compound; symmetry; case; functional; remark; result
InAlTe3; Cc; -; r²SCAN+SOC; -; calculated direct band gap 1.332 eV
orthorhombic C1 Ti1 V2; #63; -; DFT-HSE06; -; θD from the mean sound velocity 676.3 K
cubic CsYbCl3; -; uniaxial strain ∥ [110]: +1.6%; DFT-HSE06; -; calculated direct band gap 3.142 eV
InAl2P3; Pmn21; -; DFT-r2SCAN; -; "S-wave velocity of the polycrystalline material 3.729 km/s; θD from the mean sound velocity 440.3 K"
HfSnO4; P21/m; -; PET-OMAD-S (machine-learned potential); -; "Hill shear modulus 63.15 GPa; Hill-averaged Young's modulus 166.6 GPa; Poisson's ratio (Hill) 0.319; isotropic aggregate VP 5.210 km/s; S-wave velocity of the polycrystalline material 2.688 km/s; θD from the mean sound velocity 397.7 K"
SrLa2Al2; Cmmm; -; DFT-PBEsol; without LO-TO splitting; highest Γ-point phonon frequency 333 cm-1
trigonal S3 Te1 Ti2; #156; -; rVV10; without LO-TO splitting; highest Γ-point phonon frequency 353 cm-1
Mg4GeSe2S3; Cm; -; DFT-r2SCAN; -; electron band mass 0.14 mₑ
orthorhombic Cu2 Nb1; #71; at the lattice parameters of NbNi2; DFT-r2SCAN; -; lowest ω_opt(Γ) (< 0 if imaginary) 167.3 cm-1
ScZrGe4; F-43m; -; MACE-MPA-0 (machine-learned potential); -; lowest ω_opt(Γ) (< 0 if imaginary) 15.79 cm-1
trigonal Ge2 Ta1 Ti3; #164; -; PET-MAD-S 1.6 (machine-learned potential); -; formation enthalpy -0.6 eV per atom
hexagonal Ag1 S1 Tl1; #187; -; DFT-PBEsol; -; lowest ω_opt(Γ) (< 0 if imaginary) 54.60 cm-1
rhombohedral La1 Li1 S2; #166; -; DFT-PBEsol; -; average volume per atom 22 Å3/atom
orthorhombic Nb2 Pd1 Si2; #71; uniaxial strain ∥ [100]: -1.5%; DFT-r2SCAN; -; "electronic density of states near the Fermi level (within about 0.2 eV) 0.311 states/eV per atom; strain energy 2.500 meV atom⁻¹; uniaxial stress (+ tensile, − compressive) -3.471 GPa"
rhombohedral Al2 La2 S1; #166; -; DFT-r2SCAN; -; "ρab (phonon-limited, 300 K) 60.24 μΩ cm; phonon contribution to the c-axis resistivity at 300 K 58.96 μΩ cm; e-ph coupling constant 0.445; electronic mean free path ℓ at 300 K 5.968 nm"
tetragonal Ba1 In2 O4; #141; at the lattice parameters of BaAu2O4; DFT-PBEsol; without LO-TO splitting; highest Γ-point phonon frequency 608 cm-1